| formula | symmetry | case | functional | defect formation enthalpy ΔHf [eV] | measured |
|---|---|---|---|---|---|
| iron | I4/mmm, tetragonal | neutral monovacancy (VFe), pure-element reservoirs, 32-atom supercell | MEAM (force field) | 1.92 | Fe (Im-3m): vacancy formation energy = 154 kJ/mol, or 1.6 eV |
| Ag2S | Cmcm | neutral Ag-on-S antisite, under -1% of biaxial strain in the (001) plane, 24-atom cell, S-rich | MACE-MPA-0 (machine-learned potential) | 1.07 | - |